ωB97M-V//ωB97X-D3(BJ) run on gas-phase electron-impact dissociative ionization e + IrI(CO)3 → IrI(CO)2⁺ + CO + 2e (remark: not checked against measurements) finished: thermochemical threshold energy at 0 K = 10.48 eV
ωB97M-V//ωB97X-D3(BJ) run on the gas-phase ion-pair formation e⁻ + SnMe(NMe2) → Sn(NMe2)⁺ + CH3⁻ + e⁻ (remark: not checked against measurements) finished: thermochemical threshold energy at 0 K = 8.73 eV
r2SCAN-D4//ωB97X-D3(BJ) run on gas-phase dissociative electron attachment e⁻ + TiEtCl3 → TiCl3 + C2H5⁻ (remark: not checked against measurements) finished: thermochemical threshold energy at 0 K = 2.60 eV
ωB97M-V//ωB97X-D3(BJ) run on the gas-phase dissociative electron attachment e⁻ + SeH(NHMe) → Se(NHMe) + H⁻ (remark: not checked against measurements) finished: thermochemical threshold energy at 0 K = 1.97 eV
PBE0-D3(BJ)//ωB97X-D3(BJ) run on gas-phase ion-pair formation e⁻ + InEt2(hmds) → InEt(hmds)⁺ + C2H5⁻ + e⁻, hmds: bis(trimethylsilyl)amido (remark: not checked against measurements) finished: thermochemical threshold energy at 0 K = 8.30 eV
r2SCAN-D4//ωB97X-D3(BJ) run on gas-phase dissociative electron attachment e⁻ + SiI(NMe2)2 → Si(NMe2)2 + I⁻ (remark: not checked against measurements) finished: thermochemical threshold energy at 0 K = -1.23 eV
CCSD(T)//ωB97X-D3(BJ) run on gas-phase dissociative electron attachment e⁻ + GaMe2(OiPr) → GaMe(OiPr)⁻ + CH3 (remark: not checked against measurements) finished: thermochemical threshold energy at 0 K = 1.68 eV
ωB97M-V//ωB97X-D3(BJ) run on electron-induced heterolytic cleavage H2SO4 → HOSO3⁻ + H⁺ in the gas phase, parent molecule: sulfuric acid (remark: not checked against measurements) finished: thermochemical threshold energy at 0 K = 13.37 eV